DFT results

crystal, space group, system, method, remark, result
LiBiOSe, P4/nmm, biaxially strained by -0.75% in the (001) plane, HSE06, -, calculated energy gap 2.0 eV
Sr2AgMg, P4/mmm, in the Sr2AgZn lattice, r2SCAN, -, calculated energy gap 0.0 eV
Nb6GaBi, Pm-3, -, PBEsol+SOC, doubtful: it includes the strain energy of another functional's geometry, formation energy from the elements -0.1 eV atom⁻¹
Gd2La2ON3, Pm, -, r2SCAN, -, magnetic moment per atom 1.8 μ_B/atom
Al5N2PSbAs, Cm, -, r2SCAN, doubtful: it relaxed to a cell whose proportions differ from the given one's by over 8%, lowest Γ-point phonon frequency excluding acoustic modes (imaginary reported as negative) 74.85 cm^-1
MgBi2Te4, R-3m, -, rVV10, -, lowest Γ-point phonon frequency excluding acoustic modes (imaginary reported as negative) 28.63 cm^-1
BaRaSe2, Pmmn, (2+2) SL, r2SCAN, -, formation energy from the elements -2.3 eV atom⁻¹
W2HfMoS8, P3m1, -, rev-vdW-DF2, -, calculated energy gap 0.0 eV